First-principles data

ZnBeSe2 (I-42d) | r2SCANh | magnetization M: 0.0 μB/atom
LaPtAs (P6̄m2, #187) | r2SCAN meta-GGA | magnetization M: 0.0 μB/atom
CsTlO₂ (R3̄m, #166) | mBJ | computed mBJ band gap: 1.99 eV
WSe₃Br₆ (P3̄, #147) | HSE06 hybrid DFT | computed direct band gap: 0.66 eV
PrRh₂B₂ (Fddd, #70) | GGA-PBE | bulk modulus B: 167 GPa
TiTaTe₄ (P6₃/mmc, #194) | r2SCAN+rVV10 | E_f: -0.6 eV/atom
KLaTeS (R3̄m, #166) | r2SCAN+rVV10 | theoretical density: 4.22 g cm⁻³ | E_hull (compound itself excluded from the hull): 32 meV per atom | cohesive energy: 4.63 eV/atom
KAgAc₂Se₄ (R3̄m, #166) | r2SCAN meta-GGA | magnetization M: 0.0 μB/atom
SmCd₃ (Pm3̄m, #221) | linear response in r2SCAN | electron-phonon coupling constant λ (r2SCAN): 0.96
Ta₄VAs₃P₂ (P6₃/mmc, #194) | r2SCAN meta-GGA | bulk modulus B: 174 GPa
YbMgSc₂O₅ (Cmcm, #63) | GGA-PBE | magnetization M: 0.0 μB/atom
half-Heusler MgNiSb (F4̄3m, #216) | GGA-PBEsol | E_f: -0.4 eV/atom
KNaSe₂ (P6₃/mmc, #194) | r2SCAN+rVV10 | theoretical density: 3.07 g cm⁻³ | E_hull (compound itself excluded from the hull): 34 meV per atom | cohesive energy: 2.90 eV/atom
Cd3GaSb3 (P-1) | r2SCAN+rVV10 | theoretical density: 6.13 g cm⁻³ | E_hull (compound itself excluded from the hull): 83 meV per atom | cohesive energy: 2.22 eV/atom | total density of states (TDOS) at EF: 0.08 per eV per atom
Ag₂S₃ (Cmcm, #63) | r2SCAN+D4 | magnetization M: 0.0 μB/atom
SeICl3 (I-43m) | r2SCAN+D4 | magnetization M: 0.0 μB/atom